Task: estimate the DFT (LDA) result for the (001) surface plane of calcium zinc oxide CaZnO2 (Pnma) (10.7-Å-thick slab).
Answer: theoretical band gap 1.9 eV